| Compound | Space group | Case | Method | Remark | Surface formation energy [J/m2] |
|---|---|---|---|---|---|
| B2 AuMg (110) surface | No. 221 | 18.4 Å thick film | PBEsol | - | 0.96 |
| tetragonal BaNi2As2 | I4/mmm | (100) surface, 8.3 Å film | PBEsol | doubtful: it includes the strain energy of another functional's geometry | 0.80 |
| C2SiTa (11-20) surface | No. 186 | 8.0 Å thick film | PBEsol | - | 2.06 |
| Cu2GaInO4 (11-20) surface | No. 164 | 6.3 Å thick film | LDA | doubtful: it includes the strain energy of another functional's geometry | 0.98 |
| In4AlAs5 | R3m | (11-20) surface, 8.6 Å film | RPBE | doubtful: it includes the strain energy of another functional's geometry | 0.39 |
| AlAs5Ga2In2 (11-20) surface | No. 160 | 8.3 Å thick film | LDA | doubtful: it includes the strain energy of another functional's geometry | 0.69 |
| InSb (indium(III) antimonide) | - | (110) slab, 4.7 Å thick film | r2SCAN | doubtful: it includes the strain energy of another functional's geometry | 0.37 |
| orthorhombic nickel germanide (100) surface | - | 8.0 Å thick film | PBE | doubtful: it includes the strain energy of another functional's geometry | 1.78 |
| Mg4S2SeTe (11-20) surface | No. 156 | 6.3 Å thick film | PBE | doubtful: it includes the strain energy of another functional's geometry | 0.44 |
| NbP (niobium phosphide) | No. 109 | (110) slab, 8.2 Å thick film | PBEsol | - | 2.50 |
| C2N2Nb3Ti (11-20) surface | No. 187 | 7.6 Å thick film | WC | doubtful: it includes the strain energy of another functional's geometry | 3.34 |
| L10-ordered GaMn (101) surface | - | 8.7 Å thick film | PBE | - | 1.29 |